Calculated properties

[rev-vdW-DF2] hydroxylated monoclinic HfO2(-111) slab carrying 2.3 bridging and 2.3 terminal OH groups per square nanometer, band of the torsion of OH bonded to Hf (mixed with the motion of the slab's own bonds; one mode per cell) at the reacting site before the step O-H* + SiH3(NSi2H6) → O-SiH3* + disilazane, 1.3 nm² surface cell (remark: not checked against measurements; less sure, as it couples to atoms that were held): infrared intensity (per cell, field normal to the surface) = 17 km/mol
[rev-vdW-DF2] H in place of one Ti atom 5.1 Å below the Si/Ti-terminated TiSi(210) surface, axes b < c < a, H sits at the side of the vacancy, whose formation is included: height of H above the clean surface's top atoms = -4.13 Å, displacement of H from the lattice site = 2.03 Å, distance from H to the nearest Ti = 1.94 Å, Bader charge of H = -0.45 e, largest displacement of a host atom = 0.17 Å
[r2SCAN meta-GGA] Ti-site P in amorphous Ti35Al15N50, site average (remark: not checked against measurements; a learned potential made the glass; some hops don't start from their lowest state; sites were chosen for an easy hop of the host's atom): barrier to hop into a neighbouring Ti vacancy = 1.04 eV
[DFT (PBEsol)] NiAl (space group Pm-3m), randomly placed B atoms on Al sites, c = 11.8/100 per lattice site, or 24% relative to Al sites only (remark: the lattice partly rebuilt itself on relaxing; not fully relaxed): shortest distance from B to the nearest B = 2.24 Å, shortest distance from B to the nearest Al = 2.21 Å, shortest distance from B to the nearest Ni = 1.94 Å, shortest distance from Al to the nearest Al = 2.56 Å, shortest distance from Al to the nearest Ni = 2.27 Å, shortest distance from Ni to the nearest Ni = 2.29 Å
[r2SCAN meta-GGA] amorphous Ga-Zn oxide (Ga:Zn = 1:1), O atom (bonded to 3 Zn; 2.51 Å from the defect) at an O vacancy with one H 2.2 Å away (charge -1; as H on metal; the missing O was bonded to 1 Ga and 3 Zn; the metals nearest to the vacant site are Ga at 1.5 Å, Zn at 1.7 Å, Zn at 1.8 Å, Zn at 2.0 Å and Ga at 3.3 Å) (remark: not checked against measurements; a learned potential made the glass; metals trap two of the electrons; without the cell's charged background, about 0.2 eV higher per unit of positive charge; with the core hole its sign may differ): initial-state O 1s binding-energy shift (relative to its element's mean in the defect-free film) = -0.80 eV, initial-state O 1s binding-energy shift (relative to the same atom without the defect) = -0.39 eV
[r2SCAN on HSE06 geometries] ordered Hf0.5Zr0.5O2 (space group Pc), strontium dopant on a hafnium site next to a tantalum dopant on a hafnium site, polar orthorhombic phase, Hf and Zr in alternate (001) planes, charge -2, spin 1/2, about C1 symmetry, nucleus: O with 1 Ta at 2.02 Å, 2 Zr at 2.09 to 2.19 Å and 1 Sr at 2.48 Å, 2.02 Å from the atom with the most spin: quadrupole coupling eQVzz/h of ¹⁷O = 1.29 MHz, net spin on the atom (in its Voronoi cell) = 0.020 electrons
[ωB97X-D3(BJ)] entrance-channel complex of the gas-phase WOF4 + SiCl3 → WOF3 + SiCl3F abstraction, spin multiplicity 2: W-F distance (bond that the reaction breaks) = 1.87 Å, W-F Mayer bond order (bond that the reaction breaks) = 0.93, Si-F distance (bond that the reaction forms) = 2.92 Å, Si-F Mayer bond order (bond that the reaction forms) = 0.03
[ωB97M-V/SMD//B3LYP-D4] Si(OSiH3)3-NHSiH3 + H2F3⁻ reaction in water (Si–N cleavage, silicon oxynitride cluster model), 3 additional explicit H₂O, etchant at 1 mol L⁻¹, associative reaction path (remark: this method missed its lab check; ωB97M-V's Si-N barriers are far below those from measured etch rates): Gibbs energy barrier at 25 °C (largest rise from the reactants or any minimum reached first) = 50.8 kJ/mol, log10 of the Eyring rate per bond in s⁻¹ (25 °C, 1 mol/L of etchant) = 3.9, log10 of the second-order Eyring rate constant per bond in L mol⁻¹ s⁻¹ (25 °C, dilute limit) = 3.9
[HSE06 ΔSCF on r2SCAN+rVV10 geometries] bare a-Al2O3 surface, C atom (in C2H3O2; bonded to 2 O and C) of reacted acetic acid (split into C2H3O2 (on Al) and H (on O)), adsorption density 0.90 nm⁻² (remark: not checked against measurements; one small patch, and a learned potential made the glass; other products may be lower; less sure, as electrons probably drifted into a level that the hole pulls down): core-level C 1s binding-energy shift (relative to C bonded to 2 O and C in gaseous AcOH) = -0.65 eV
[r2SCAN + dilute-defect thermodynamics with r2SCAN vibrations] Al2Ca (space group Fd-3m), aluminum interstitial, non-split, open-site interstitial, lowest E_f of those found (remark: not checked against measurements): log10 of the equilibrium concentration per lattice site at 400 °C (stoichiometric crystal) = -19.0, log10 of the equilibrium concentration per lattice site at 400 °C (0.2 at.% excess Al) = -16.8, log10 of the equilibrium concentration per lattice site at 400 °C (0.2 at.% excess Ca) = -22.2
[r2SCAN with a full core hole] a-InGaZnO4 obtained at a quenching rate of 270 K ps⁻¹, O atom (neighbours Zn at 2.07 Å (which has 4 O), In at 2.12 Å (6 O), In at 2.15 Å (6 O), In at 2.17 Å (5 O)), defect-free, melt-quenched sample 5, broadened by 1 eV, energy scale aligned to the experimental peak of ZnO (remark: such values missed their lab check; a learned potential made the glass): onset of the O K-edge absorption (where the cross-section reaches 0.25 Mb) = 531.80 eV, centroid of the O K-edge absorption (over 528 to 548 eV) = 538.32 eV, peak energy of the O K-edge absorption (1st of 3 peaks) = 533.7 eV, peak energy of the O K-edge absorption (2nd of 3 peaks) = 537.2 eV, peak energy of the O K-edge absorption (3rd of 3 peaks) = 539.9 eV
[DFT-LDA] ZrSSe(Se-Zr-S)/SnS2 on sliding AbC AcB → AbC BaC, ZrSSe on top and its atoms listed from the bottom, stacking sequence read from the bottom up, capital letters denote anions, lattice-matched by strain (remark: not checked against measurements; the LDA lacks long-range dispersion): interlayer binding energy (in AbC BaC stacking) = 12.59 meV/Å²
[DFT (PBEsol)] GaN(10-10) with all Ga on-top sites singly occupied by NH2 and all N on-top sites by H, band of the antisymmetric N-H stretch of hydrogen-bonded NH2 bonded to Ga (one mode per cell) at the reacting site after the step N-H* + SiMe3(NMe2) → N-SiMe3* + HNMe2, 1.0 nm² surface cell (remark: another conformer than in r2SCAN+rVV10; the product may have lower forms): mean length of the stretching bonds = 1.026 Å
[HSE06 hybrid DFT] O-site N near the a-HfO2/a-InGaZn4O7 interface, a-InGaZn4O7 side, 1.9 Å from interface 2, local coordination 1 Ga + 1 In + 2 Zn (remark: one site in one model; a nearby site is lower; a lower state of another sort isn't counted; includes a wider rearrangement of the stack; not converged with the cell's size; this method missed its lab check): effective correlation energy U (charge +4) = -0.31 eV, effective correlation energy U (charge +3) = 1.32 eV
[TASK] an N vacancy with added F near the interface of Si3N4 on the polar faces of GaN, 5.1 Å into the amorphous Si3N4 from interface 1, the Ga face, (0001), of GaN against Si3N4 (remark: one site in one model; a metastable level in HSE06; includes a wider rearrangement of the stack; the same calculation in HSE06 missed its lab check): transition level above valence band of GaN (+1/0) = 2.16 eV
[HSE06 + transition-state theory with a kT/h prefactor] Si₂Ge≡Si• centre near the HfO2/SiO2/Si0.5Ge0.5(001) interface, Si0.5Ge0.5 pseudomorphically strained to Si, 0.5 Å into the Si0.5Ge0.5 from interface 1, the upper (001) face of Si0.5Ge0.5 against SiO2, total charge +1, reaction: Si-H → bare Si + H in a nearby bond (remark: one path at one site in one model; the products have a lower arrangement; a carrier stays in the bands, so the reacting atoms have another charge; this method missed its lab check): log10 of the zero-point-corrected reverse rate per second (at 125 °C) = 5.7, log10 of the zero-point-corrected reverse rate per second (at 400 °C) = 8.9
[LC-ωPBE-D3(BJ)/SMD//B3LYP-D4] aqueous cleavage of the Si-H bond of Si(OH)-H on an edge of a ten-atom cage cut from silicon and capped with H, as on a (100) face (a cluster model of silicon) by HF2⁻ with NH4⁺, adduct-free direct pathway, 1 M etchant as a preformed complex, 3 added explicit waters (remark: this method missed its lab check): Gibbs energy barrier at 25 °C (largest rise from the reactants or any minimum reached first) = 95.3 kJ/mol, log10 of the Eyring rate per bond in s⁻¹ (25 °C, 1 mol/L of preassociated etchant) = -3.9
[r2SCAN meta-GGA] In-Ga-Zn oxide (amorphous, 3:2:1 metal atomic ratio), 13 O atoms (those within 4 Å of the defect) at an O vacancy holding one H (charge -1; as H on metal; the missing O was bonded to 2 In and 1 Ga; nearest metals In at 1.9 Å, In at 2.1 Å, Ga at 2.4 Å, Ga at 3.3 Å and Ga at 3.4 Å) (remark: not checked against measurements; a learned potential made the glass; it may ionize in a larger cell; metals trap two of the electrons, and in HSE06 such forms are almost never as stable as charge +1; without the cell's charged background, about 0.2 eV higher per unit of positive charge): mean initial-state O 1s binding-energy shift (relative to the same atoms without the defect) = -0.19 eV
[r2SCAN+rVV10] Ta(110) (clean), band of the skeletal bend at CH bonded to two C and Ru (the lower in wavenumber of 2 such; 2 modes per cell) at the reacting site after the step RuCp2 → Ru(C5H5)* + C5H5*, 1.2 nm² surface cell (remark: such values missed their lab check in r2SCAN+rVV10; the product may have lower forms): harmonic wavenumber (intensity-weighted mean) = 585 cm-1, harmonic wavenumber with D in place of H = 519 cm-1
[PBEsol ΔSCF on r2SCAN+rVV10 geometries] Ru(0001)-(2×2) with 0.25 ML of O in hcp sites, Cl atom (bonded to W; one of 2 alike) of intact adsorbed WCl5, adsorption density 0.99 nm⁻² (remark: not checked against measurements): core-level Cl 2p3/2 binding-energy shift (relative to Cl bonded to H in gaseous HCl, after adding the adsorbate-free surface's work function) = -4.45 eV
[rev-vdW-DF2//r2SCAN+rVV10] I-substituted H/4H-SiC(0001) (one H atop each outermost Si, 6.1 H per nm² replaced), removal of one surface atom as SiI(g), 0.98 nm² supercell (remark: not checked against measurements; an upper bound; on the hexagonally stacked one of this polytype's two terraces): removal energy (at the easiest site found, with any ligands taken from the surface) = 8.01 eV
[r2SCAN + Landauer transport] Ti at the Σ9 (114)[1-10] symmetric tilt grain boundary in fcc Rh, substituting for Rh, 3.26 solute atoms per nm² (remark: this method missed its lab check on pure metals' clean boundaries; may not be converged): specific resistance added to the clean boundary's = 0.141 fΩ m², specific resistance = 0.550 fΩ m², mean electron reflection probability = 56.6 %, Landauer conductance per area = 1.028 ×10¹⁵ S/m²
[r2SCAN+rVV10] β-Si3N4(0001) surface with 6.0 NH2/nm² and 6.0 NH/nm², reaction N-H* + BEt3 → N-BEt2* + C2H6 (first ligand exchange), cell area 1.50 nm²: zero-point correction to the activation barrier (from the adsorbed state) = -0.15 eV, zero-point correction to the transition-state energy (relative to the separated reactants) = -0.05 eV, zero-point correction to the adsorption energy before reaction = 0.10 eV, zero-point correction to the reaction energy (from the separated reactants to the separated products) = 0.03 eV
[r2SCAN with HSE06 band edges + a polaron self-interaction correction] GaAl3P4 (space group P-43m), K on Al's site, an ordered alloy (remark: a charge may not be stable): transition level above valence band (-1/-2) = 1.61 eV, transition level below conduction band (-1/-2) = 0.70 eV
[r2SCAN meta-GGA] amorphous indium gallium oxide (1:1 In:Ga) with one O replaced by F, defect charge +1, fluoride anion with In–F bonds of 2.12 Å and 2.15 Å (remark: a learned potential made the glass): highest harmonic wavenumber of the defect's atoms, with the host held = 378 cm-1, Bader charge of that F = -0.77 e
[r2SCAN meta-GGA] Ga2O3 (amorphous), Ga atom (bonded to 4 O; 3.45 Å from the defect) at interstitial H (charge -1; as a hydroxyl; nearest metals Ga at 2.4 Å, Ga at 2.4 Å, Ga at 2.6 Å, Ga at 2.6 Å and Ga at 2.6 Å) (remark: not checked against measurements; a learned potential made the glass; metals trap two of the electrons; includes a lasting rearrangement of the glass; without the cell's charged background, about 0.2 eV higher per unit of positive charge; with the core hole its sign may differ): initial-state Ga 1s binding-energy shift (relative to its element's mean in the defect-free film) = 0.21 eV, initial-state Ga 1s binding-energy shift (relative to the same atom without the defect) = -0.17 eV
[PBEsol ΔSCF on r2SCAN+rVV10 geometries] fluorinated wurtzite ZnO(10-10), with 11.9 F per nm², Cl atom (in Cl3Zr; bonded to Zr, and to 2 Zn of the surface) of reacted ZrCl4 (split into Cl3F2Zr (with F2 from the slab, on O and Zn) and Cl (on Zn)), coverage 0.75 per nm² (remark: its lab check passed, but had no case like this; the surface is metastable, as it has a lower form; other products may be lower): core-level Cl 2p3/2 binding energy (from the vacuum level of the adsorbate-free surface, calibrated to one measured line) = 205.74 eV
[ωB97X-D3(BJ)] gas-phase oxidative-addition pathway from Rh(CH2CHCH2)(CO)2 + CH4 to RhH(CH2CHCH2)(CH3)(CO)2 (remark: a species has a lower, rearranged form): Hirshfeld charge on the Rh in the product = 0.31 e
[r2SCAN+rVV10] one S atom on free-standing monolayer 1H-WSe2 with a double Se vacancy spanning both faces at minimum separation (remark: r2SCAN+rVV10 missed the one such barrier measured; bonds of the sheet break open; only between two bound sites, not for getting free; assumes that the spin changes freely; leaving the opening costs more): barrier to pass through the sheet from where it lands = 2.04 eV
[ωB97X-D3(BJ)] transition state of the gas-phase ligand exchange Ni(dmap)2 + Si2H6 → NiH(dmap) + CH3N(CH3)CH2CH(CH3)OSiH2SiH3, triplet path, step 2 of 2; dmap: 1-dimethylamino-2-propoxide: magnitude of the imaginary frequency = 35 cm-1, Ni-Si distance (additional bond between the two reactants) = 2.74 Å, Ni-Si Mayer bond order (additional bond between the two reactants) = 0.23, total Hirshfeld charge on the first reactant's atoms = 0.25 e, net spin population on the first reactant's atoms = 1.92
[LAK with a full core hole on r2SCAN geometries] gallium zinc oxide (amorphous, 5 Ga per 1 Zn), O atom (neighbours Ga at 1.81 Å (which has 4 O), Ga at 1.82 Å (4 O), Zn at 2.07 Å (4 O); 3.41 Å from the defect) at an O vacancy (charge 0; the missing O was bonded to 2 Ga and 1 Zn; nearest metals Ga at 1.2 Å, Ga at 1.6 Å, Zn at 2.5 Å, Ga at 3.1 Å and Ga at 3.3 Å) (remark: such values missed their lab check; a learned potential made the glass): shift of the onset of the O K-edge absorption (relative to the same atom without the defect) = -0.36 eV, shift of the centroid of the O K-edge absorption (relative to the same atom without the defect) = 0.21 eV
[r2SCAN+rVV10] initially bare rutile GeO2(110), after adsorbing 8.4 HBr per nm², 1.07 nm² cell (remark: a rebuilt layer, which a real surface needn't reach; from a provisional projection; sensitive to the slab's thickness): mean Br-Ge ICOHP (added Br bonded to 1 Ge) = -6.25 eV, mean Br-Ge bond order ICOBI (added Br bonded to 1 Ge) = 0.92